DD-PBE0 on HSE06 geometries run on wurtzite aluminium nitride, (Y_Al–Y_Al) defect complex, charge -1, spin 1/2, about Cs symmetry, nucleus: N with 4 Al at 1.87 to 1.94 Å, 3.64 Å from the atom with the most spin finished: isotropic ¹⁴N hfcc = 21.5 MHz, dipolar hyperfine coupling T of ¹⁴N (A∥ = A_iso + 2T) = 1.02 MHz, Voronoi spin population of the atom = 0.045 electrons
HSE06 (relaxed in HSE06) run on one Cl atom replacing one O atom in amorphous In-Ga oxide (In:Ga atomic ratio 1:5) (remark: a learned potential made the glass; not checked against measurements; a lower hop is often missed; one hop doesn't show how mobile it is; the sites that gave a value needn't be typical) finished: std. dev. over sites of the minimum single-hop Cl migration energy, charge state +1 = 0.64 eV
PBEsol run on amorphous-phase Ta₄₈Si₁₂C₄₀, prepared by the melt-quenching technique (remark: some light atoms bonded to each other; a learned potential made the glass) finished: density of states at the Fermi level = 0.35 states/(eV atom)
LAK on r²SCAN geometries run on Bi-substituted ZnO (P63mc, Zn-site dopant fraction 6.25%, dopant concentration 2.6×10²¹ cm⁻³), periodic dopants in charge state q = 0, undoped lattice parameters from r2SCAN, w/o SOC (remark: the same calculation in HSE06 missed its lab check) finished: computed ΔEg (undoped host, same electron density, jellium background) = -0.026 eV, absorption-edge blueshift for the pristine host with as many added electrons and a uniform compensating background = 1.948 eV, optical mass m_opt with the donors replaced by host atoms and jellium at the same free-electron count = 0.579 mₑ, unscreened plasma energy Ep of the undoped host with an equal conduction-electron density on a uniform positive background = 2.51 eV
PBEsol (partly with r²SCAN force constants) + T-matrix run on c-boron nitride, F_N center, zero net charge (remark: not checked against measurements; from a small supercell, whose images affect the defect strongly; rough, as a distortion around the defect is nearly unstable) finished: f_res,min from the phonon scattering phase shifts, sharp or broad resonance = 5.1 THz
RPBE ΔSCF on r²SCAN+rVV10 geometries run on Ru(0001) with one hcp-bound O atom per four top-layer Ru atoms (2×2 periodicity), surface Ru atom (bonded to H, O and 9 Ru; 1.1 Å below the adsorbate-free surface's top heavy atom; one of 2 alike) beside reacted dicobalt hexacarbonyl tert-butylacetylene (split into C12H9Co2O6 (on O and Ru) and H (on Ru)), adsorbate coverage of 0.57 per nm² (remark: its lab check passed, but had no case like this; other products may be lower) finished: Ru 3d5/2 core-level binding energy relative to EF (calibrated against one experimental peak) = 280.03 eV, ΔEB(Ru 3d5/2) relative to the substrate line = 0.04 eV
LAK + Landauer transport run on Sc at the Σ3 (110) twist grain boundary in bcc Mo, substituting for Mo, 2.37 solute atoms per nm² (remark: the same calculation in r2SCAN missed its lab check on pure metals' clean boundaries; the solute hardly binds there; the solute's site lies off the boundary plane; the solute changed the boundary's structure; may not be converged) finished: impurity-induced excess boundary resistance (resistance × area) = 0.229 fΩ m², resistance-area product = 1.02 fΩ m², mean probability of electron backscattering at the interface = 53.2 %, Landauer conductance per unit area = 0.5209 ×10¹⁵ S/m²
r²SCAN+rVV10 run on Pd(111) bearing 1.0 terrace Cl per nm², etch step *PdCl + *Cl → PdCl2(g) (the Pd is an adatom, and takes Cl from the terrace), cell area 1.05 nm² (remark: r2SCAN+rVV10's magnetism here may be an artefact) finished: zero-point correction to the activation barrier = -0.01 eV
r²SCAN+rVV10 run on bare In0.5Ga0.5As(110), etch step CH2F2(g) → CH2F (on 1 As) + F (on 1 Ga) (CH2F2 breaking its C-F bond), 1.46 nm² cell (remark: not checked against measurements; the alloy is an ordered stand-in) finished: intrinsic activation barrier (referenced to the adsorbed reactants) = 0.82 eV, relative TS energy (separated reactants = 0) = 0.41 eV, backward activation energy Ea,b = 1.40 eV, effective barrier (largest energy rise from an earlier to a later state along the pathway) = 0.82 eV
ωB97X-D3(BJ) run on SiH₂Cl₂ + SiHCl → SiH₂ClSiHCl₂ (insertion, gas phase) finished: entropy of reaction at 298 K and 1 bar = -154.5 J/(mol K), ΔZPE of reaction = 9.3 kJ/mol
r²SCAN ΔSCF run on a-SiO₂ between two Ru(0001) contacts (1.1 extra O/nm²), O atom (bonded to 1 Si at 1.61 Å and 1 Ru at 2.04 Å with an angle of 146°; 2.1 Å from the defect's centre; 2.0 Å into the amorphous SiO2 from the electrode's outer plane) at an O vacancy (3.8 Å into the amorphous SiO2 from the electrode's outer plane) in a stack (remark: atoms' shifts narrowly missed their lab check; one small model of the interface; the oxide's binding energies are probably too high) finished: Fermi-level-referenced O 1s binding energy (calibrated with one measured line) = 529.79 eV
HISS run on an N vacancy near the interface of h-BN on monolayer WSe2, 1.9 Å into the h-BN from interface 1 (remark: one site in one model; shallow levels aren't counted; includes a wider rearrangement of the stack) finished: thermodynamically stable charge state over the entire 1L-WSe₂ band gap = 1 e
B3LYP-D4/C-PCM run on second transition state in the aqueous cleavage of the Ti-O bond of TiF3-OSi(OH)3 (a cluster model of a silicate of Ti) by F⁻, 3 further explicit waters, etchant at 1 mol/L, a path on which the metal first binds the new group; at this point: Ti-O breaks (remark: the vibrations don't confirm a saddle) finished: distance between the central Ti and the leaving O = 3.626 angstrom, magnitude of the imaginary wavenumber = 30 cm⁻¹
PBEsol ΔSCF on r²SCAN geometries run on zinc blende gallium monophosphide (#216), Y_Ga center, charge 0, atom: Ga with 4 P at 2.36 Å, 5.4 Å from the defect (remark: such values missed their lab check, which had only other elements; one k-point can split like atoms by about 0.3 eV) finished: Ga 2p core-electron binding energy shift (ΔCEBE) relative to the pristine lattice = 0.02 eV
r²SCAN+rVV10 run on surface-hydroxylated α-Al₂O₃(0001) with bridge-bonded OH at an areal density of 15.3 nm⁻², band of the bend of OH bonded to two Al and Ru (mixed with the bend of OH bonded to two Al; the highest in wavenumber of 3 such; one mode per cell) at the reacting site after the step O-H* + RuCp2 → O-Ru(C5H5)* + CpH, simulation cell of 1.4 nm² (remark: not checked against measurements; the product may have lower forms) finished: absolute IR intensity A per cell (E-field perpendicular to the surface) = 17 km/mol
r2SCAN run on non-crystalline In–Ga–Zn oxide with [In]:[Ga]:[Zn] = 1:3:6, H atom (neighbours Zn at 1.64 Å (which has 3 O), Zn at 1.70 Å (3 O); nearest O at 2.42 and 2.64 Å) at interstitial H (charge -1; as H on metal; nearest metals Zn at 1.6 Å, Zn at 1.7 Å, Zn at 2.9 Å, Zn at 3.1 Å and Zn at 3.2 Å) (remark: such values missed their lab check, which had only other elements; a learned potential made the glass; usually not the lowest form at this charge; includes a lasting rearrangement of the glass; the sign means little, as η is near 1) finished: nuclear quadrupole coupling constant C_Q of ²H = 0.045 MHz, EFG asymmetry parameter η = 0.96
r²SCAN with semicore states run on non-crystalline In–Ga–Zn oxide with [In]:[Ga]:[Zn] = 1:1:2, Ga atom (bonded to 4 O at 1.81 to 1.86 Å), pristine structure from quench run 7 (remark: such values missed their lab check; a learned potential made the glass) finished: ⁷¹Ga quadrupolar coupling constant C_Q = 11.0 MHz
HSE06 run on cubic Y2O3 (Ia-3), Ge on Y's site next to a vacancy of Y, charge -1, spin 1/2, on the Y site with 6 O at a mean 2.28 Å and the Y site with 6 O at a mean 2.28 Å, about C1 symmetry, nucleus: Y with 6 O at 2.24 to 2.33 Å, 5.05 Å from the atom with the most spin (remark: this charge is never the stable one) finished: Voronoi spin population of the atom = 0.001 electrons, atomic p spin population ρp (PAW sphere) = 0.001 electrons, integrated d spin density inside the atomic PAW sphere = 0.001 electrons
ωB97M-V/C-PCM//B3LYP-D4 run on H₃O⁺-assisted cleavage of the Ge-F bond of Ge(OH)₃-F by HF in aqueous solution, associative reaction path, 1 M etchant as a preformed complex, 3 added explicit waters (remark: this method missed its lab check) finished: G(reactant complex) − G(separated reactants) at 25 °C = 33.0 kJ/mol, ΔG‡(TS1) vs. separated reactants (Ge–F formation + H transfer, 25 °C) = 37.0 kJ/mol, G(adduct intermediate) − G(separated reactants) at 25 °C = 19.9 kJ/mol, ΔG_TS2 (Ge-F breaking + H transfer, T = 25 °C, relative to the free reactants) = 34.3 kJ/mol, product-complex free energy at 25 °C, referenced to the free reactants = 34.7 kJ/mol
ωB97X-D3(BJ) run on the gas-phase protolysis Al(C2H5)F2 + HF → AlF3 + C2H6 finished: entropy of reaction at 298 K and 1 bar = -12.0 J/(mol K), ΔZPE of reaction = 8.3 kJ/mol
DD-PBE0 run on one N atom replacing one O atom in amorphous Ga-Zn oxide (Ga:Zn atomic ratio 1:5), in place of an O atom that was bonded to four Zn atoms at 1.85, 1.94, 2.02 and 2.44 Å (remark: a learned potential made the glass; not checked against measurements, and a related check on crystals missed; a single hole may be bound too weakly; one site in one model; includes a lasting rearrangement of the glass) finished: charge-state transition level (0/1+) under the CBM = 1.15 eV
PBE0-D3(BJ) on r²SCAN+rVV10 geometries run on MgSiO₃ in the amorphous state, reaction Si-O + HBr → Si-Br + H-O of one molecule with one Si-O bond, for cleavage of an individual 1.64 Å Si–O bond chosen for a low-lying transition state, target Si bearing 4 O, departing O shared by 1 Si and 2 Mg at 116° and 134° to that bond (remark: the same calculation in r2SCAN+rVV10 missed its lab check on reaction energies; a learned potential made the glass; other bonds change too; the search is unsure in glasses with a metal) finished: reaction energy relative to the gas-phase molecule and the pristine glass (negative = exothermic) = 0.69 eV
DD-PBE0 on HSE06 geometries run on ordered Hf₀.₅Zr₀.₅O₂ (#7), (Y_Hf–V_O) defect complex, polar orthorhombic phase, Hf and Zr in alternate (001) planes, charge 0, spin 1/2, on the O site with 2 Hf and 1 Zr at a mean 2.11 Å, about C1 symmetry, nucleus: Y with 7 O at 2.21 to 3.02 Å, part of the defect, 3.8 Å from the atom with the most spin (remark: the isotropic part lacks core polarization) finished: A_iso(⁸⁹Y) = -67.5 MHz, anisotropic ⁸⁹Y hyperfine parameter b (A∥ = a + 2b) = -5.92 MHz
rev-vdW-DF2 run on Si₀.₅Ge₀.₅(100) surface with OH on the dimer Si and H on the dimer Ge, in a zigzag pattern along each row, band of the Ge-H stretch of GeH bonded to three Si (one mode per cell) at the reacting site before the step O-H* + MoO2Cl2 → O-MoO2Cl* + HCl, simulation cell of 1.2 nm² (remark: one random arrangement of the alloy) finished: ω_harm = 1956 cm⁻¹